Ta2V3W (R-3m), neutral vanadium vacancy (Vac_V), 24-atom simulation cell by r2SCAN -> average outward breathing displacement of the defect's nearest neighbours -0.130 Å, maximum host-atom displacement Δr_max 0.170 Å
LaAg6Al2 (P4/mmm), neutral Ag vacancy (V_Ag) (14-fold site), 36-atom simulation cell by r2SCAN -> average outward breathing displacement of the defect's nearest neighbours -0.037 Å, maximum host-atom displacement Δr_max 0.090 Å
ZnSn4 (C2/c), neutral Sn vacancy (V_Sn), 30-atom simulation cell by PBEsol -> average outward breathing displacement of the defect's nearest neighbours -0.065 Å, maximum host-atom displacement Δr_max 0.346 Å
TaMoIr2 (P4/mmm), neutral Ta vacancy (V_Ta), 32-atom simulation cell by r2SCAN -> average outward breathing displacement of the defect's nearest neighbours -0.058 Å, maximum host-atom displacement Δr_max 0.178 Å
NbRhNi4 (F-43m), neutral Rh-on-Nb antisite, 24-atom cell by r2SCAN -> average outward breathing displacement of the defect's nearest neighbours -0.004 Å, maximum host-atom displacement Δr_max 0.005 Å
Zr3Pd4Sb4 (P1), neutral Zr vacancy (11-fold site), 33-atom cell by r2SCAN -> average outward breathing displacement of the defect's nearest neighbours -0.007 Å, maximum host-atom displacement Δr_max 0.132 Å
Mo2VSnS8 (P3m1), neutral Mo vacancy (site 1 of 2), 36-atom cell by r2SCAN+rVV10 -> average outward breathing displacement of the defect's nearest neighbours 0.061 Å, maximum host-atom displacement Δr_max 0.331 Å
MoFe4 (I4/m), neutral Fe vacancy, 25-atom cell by PBEsol -> average outward breathing displacement of the defect's nearest neighbours -0.021 Å, maximum host-atom displacement Δr_max 0.069 Å